Computed values

Q: What does LAK give for La substituting for Al in amorphous Al2O3 sandwiched between Mo(110) electrodes (4-fold O-coordinated site in a-Al2O3, 5.6 Å from the electrode's outermost plane at interface 1, 8.9×10¹³ cm⁻²) (remark: one site in one model; includes a wider rearrangement of the stack; not checked against measurements)?
A: The formation energy at the electrode's Fermi level (against double hcp La and fcc Al) is -1.39 eV.

Task: estimate the r2SCAN+rVV10 result for anatase TiO2 with 1 Ti replaced by Hf in a supercell of 8 formula units (-2% biaxially strained (001) film, P-4 structure, axes as in the parent anatase cell, taking a ≤ b) (remark: not checked against measurements).
Answer: lattice parameter a 3.724 Å, b-axis lattice constant 3.724 Å, cell parameter along the c axis 9.970 Å and V_cell/Z 34.56 Å³

Task: estimate the DFT (r2SCAN) result for interstitial H in BN in F-43m.
Answer: closest hydrogen–nitrogen distance, charge state 0 1.05 Å and closest hydrogen–boron distance, charge state -1 1.29 Å

Q: What does r2SCAN with semicore states give for an O atom (bonded to 2 In, 1 Ga and 1 Zn at 2.03 to 2.24 Å) in InGaZnO4 (amorphous) (defect-free, melt-quenched sample 6) (remark: such values missed their lab check; a learned potential made the glass)?
A: The ¹⁷O quadrupole coupling constant (C_Q) is 4.24 MHz.